Calculations on PdAlTe2 (R3m) with r2SCAN+rVV10 yield a number of electrons in occupied 4d states per Pd atom of 9.3, a palladium 4d band centre (filled states only, Fermi level at zero) of -3.80 eV, a number of electrons in occupied 3p states per Al atom of 1.9, a number of electrons in occupied 5s states per Te atom of 1.8, a tellurium 5s band centre (filled states only, Fermi level at zero) of -11.20 eV and a number of electrons in occupied 5p states per Te atom of 4.2.